DFT results

[r2SCAN] RhPdCuAl (F-43m), +2% biaxial strain in the (111) plane: density of electronic states g(E) within roughly 0.2 eV on either side of the Fermi level = 0.259 states/eV per atom, mean Fermi velocity ⟨v_F⟩ = 6.706 10⁵ m/s, E(ε) − E(0) = 11.89 meV per atom, mean biaxial stress (tension positive) = 6.939 GPa
[r2SCAN] ordered Ta0.5Nb0.5RhPtZn (C222): density of electronic states g(E) within roughly 0.2 eV on either side of the Fermi level = 0.319 states/eV per atom